Computed values

PbZrHf2 in Cmcm
functional: r²SCAN
density: 11.63 g/cm³
energy above competing phases: -22 meV/atom
cohesive energy: 5.52 eV/atom
states at Fermi level: 0.50 per eV per atom

Ni4Zr3As4 in Immm
functional: r²SCAN
density: 8.05 g/cm³
energy above competing phases: 67 meV/atom
cohesive energy: 5.11 eV/atom
states at Fermi level: 0.41 per eV per atom

Bi2GaBa in Cmcm
functional: r²SCAN
density: 7.43 g/cm³
energy above competing phases: 115 meV/atom
cohesive energy: 2.88 eV/atom
states at Fermi level: 0.59 per eV per atom

Y3P2Se in P-3m1
functional: r²SCAN
density: 4.84 g/cm³
energy above competing phases: -5 meV/atom
cohesive energy: 5.62 eV/atom
states at Fermi level: 0.21 per eV per atom

B2 ruthenium monoaluminide
functional: r²SCAN
density: 8.02 g/cm³
energy above competing phases: -74 meV/atom
cohesive energy: 5.66 eV/atom
states at Fermi level: 0.77 per eV per atom
observed: density = 7.87 g/cm³ (CsCl type (B2), theoretical density)

RuSn in P213
functional: r²SCAN
density: 10.64 g/cm³
energy above competing phases: 92 meV/atom
cohesive energy: 4.78 eV/atom

Ti3O3N2 in Cmcm
functional: r²SCAN+U
density: 3.96 g/cm³
energy above competing phases: -5 meV/atom

GaFeBi2O6 in R3
functional: r²SCAN+U
density: 8.58 g/cm³

RhThC2 in Amm2
functional: r²SCAN
density: 10.25 g/cm³
energy above competing phases: 120 meV/atom
cohesive energy: 7.03 eV/atom
states at Fermi level: 0.44 per eV per atom

InNi2BiO6 in R3
functional: r²SCAN+U
density: 7.70 g/cm³
energy above competing phases: -2 meV/atom

Sn3HgSbP in P2_1/m
functional: r²SCAN+rVV10
density: 7.26 g/cm³
energy above competing phases: 83 meV/atom
cohesive energy: 2.86 eV/atom
states at Fermi level: 0.30 per eV per atom

In3Hg2Ag3Te8 in P-4
functional: r²SCAN+rVV10
density: 6.43 g/cm³
energy above competing phases: 3 meV/atom
cohesive energy: 2.72 eV/atom

In5CuSe8 in P-42m
functional: r²SCAN
density: 5.34 g/cm³
energy above competing phases: -2 meV/atom
cohesive energy: 3.23 eV/atom

Ca4S3 in Pm-3m
functional: rev-vdW-DF2
density: 2.37 g/cm³
energy above competing phases: 70 meV/atom
states at Fermi level: 0.08 per eV per atom

Mg3Ba2F10 in C2/m
functional: r²SCAN
density: 4.51 g/cm³
energy above competing phases: -3 meV/atom
cohesive energy: 5.19 eV/atom

laitakarite (Bi4Se3)
functional: r²SCAN+D4
density: 8.22 g/cm³
energy above competing phases: 6 meV/atom
states at Fermi level: 0.05 per eV per atom

AlLu3O6 in R-3
functional: r²SCAN
density: 8.71 g/cm³
energy above competing phases: 33 meV/atom
cohesive energy: 7.07 eV/atom

TlNa3 in I4/mmm
functional: r²SCAN
density: 3.89 g/cm³
energy above competing phases: 8 meV/atom
cohesive energy: 1.43 eV/atom
states at Fermi level: 0.54 per eV per atom

Ru2CaP2 in I4/mmm
functional: r²SCAN+rVV10
density: 6.35 g/cm³
energy above competing phases: -155 meV/atom
cohesive energy: 5.56 eV/atom
states at Fermi level: 0.25 per eV per atom

MoScGe in Pnma
functional: r²SCAN
density: 6.77 g/cm³
energy above competing phases: -5 meV/atom
cohesive energy: 5.12 eV/atom
states at Fermi level: 0.45 per eV per atom

Ag2CaGeS4 in P-42m
functional: r²SCAN
density: 3.92 g/cm³
energy above competing phases: 92 meV/atom
cohesive energy: 3.70 eV/atom

InAgSeS in I2_12_12_1
functional: r²SCAN
density: 5.28 g/cm³
energy above competing phases: 2 meV/atom
cohesive energy: 3.24 eV/atom

SnZnMgO4 in Imma
functional: r²SCAN
density: 5.64 g/cm³
energy above competing phases: -8 meV/atom
cohesive energy: 4.68 eV/atom

K2ZrV2O8 in P-3
functional: r²SCAN+U
density: 2.85 g/cm³
energy above competing phases: 13 meV/atom